Simulation summary

hydroxylated β-Ga2O3(010), with 5.8 terminal OH and 5.8 bridging OH per nm², after replacing 2.9 OH per nm² by Br, reaction OH(surface) + HBr(g) → Br(surface) + H2O(g), 1.37 nm² cell by HSE06//r2SCAN+rVV10 (remark: not checked against measurements) => ΔEr averaged over coverage from 0 to this value -0.65 eV, average reaction energy from 0.7 per nm² to this coverage -0.65 eV
Ir(111), with a quarter layer of O in fcc hollows (2×2), after adsorbing 7.9 Cl per nm², reaction 1/2 Cl2(g) → Cl(surface), 1.02 nm² cell by r2SCAN+rVV10 (remark: this method missed its lab check) => ΔEr averaged over coverage from 0 to this value -1.41 eV, average reaction energy from 3.9 per nm² to this coverage -1.08 eV
initially bare α-Al2O3(0001), after replacing 5.1 O per nm² by 2 Br each, reaction O(surface) + 2 HBr(g) → 2 Br(surface) + H2O(g), 1.37 nm² cell by r2SCAN+rVV10 (remark: not checked against measurements; a rebuilt layer, which a real surface needn't reach) => ΔEr averaged over coverage from 0 to this value -0.75 eV, average reaction energy from 2.9 per nm² to this coverage 0.35 eV
initially bare Pt(111), after adsorbing 5.0 I per nm², reaction 1/2 I2(g) → I(surface), 0.80 nm² cell by r2SCAN+rVV10 (remark: this method missed its lab check; r2SCAN+rVV10's magnetism here may be an artefact) => ΔEr averaged over coverage from 0 to this value -1.88 eV, average reaction energy from 3.7 per nm² to this coverage -1.73 eV
F-exchanged hydroxylated wurtzite ZnO(0001) (initially 5.6 bridging OH per nm², 3.7 OH per nm² converted to F), reaction OH(surface) + 1/2 F2(g) → F(surface) + 1/2 O2(g) + 1/2 H2(g), 1.08 nm² cell by HSE06//r2SCAN+rVV10 (remark: not checked against measurements; the polar slab has an unscreened field) => ΔEr averaged over coverage from 0 to this value -0.75 eV
initially bare AlN(10-10), after adsorbing 13.0 H per nm², reaction H(g) → H(surface), 0.93 nm² cell by rev-vdW-DF2//r2SCAN+rVV10 (remark: not checked against measurements) => ΔEr averaged over coverage from 0 to this value -3.21 eV
Si(110):H with one H on every top-layer Si atom, plus 9.6 adsorbed H per nm², reaction 1/2 H2(g) → H(surface), 1.25 nm² cell by r2SCAN+rVV10 (remark: this method missed its lab check on metals; a rebuilt layer, which a real surface needn't reach) => ΔEr averaged over coverage from 0 to this value 0.09 eV, average reaction energy from 6.4 per nm² to this coverage 0.16 eV
H/Rh(111) with 16.1 H atoms nm⁻² adsorbed on the originally clean surface, reaction H(g) → H(surface), 0.75 nm² cell by RPBE//r2SCAN+rVV10 (remark: r2SCAN+rVV10 missed its lab check; r2SCAN+rVV10's magnetism here may be an artefact) => ΔEr averaged over coverage from 0 to this value -2.60 eV